crystal  system  functional  remark  E_vac − E_VBM(bulk) averaged over both surfaces [eV]
a free-standing (101) film of 6 cation layers cut from tetragonal (P42/nmc) HfO2  indexed on a 3.6 × 3.6 × 5.2 Å cell, bare  r2SCAN+rVV10  the same calculation in HSE06 missed its lab check; the k-mesh can miss a band edge  7.66